{"formula": "symmetric tilt grain boundary in hcp Os with tilt axis [12̄10] and grain boundary plane (202̄3)", "xc": "r²SCAN", "shortest Os-Os distance [Å]": 2.35}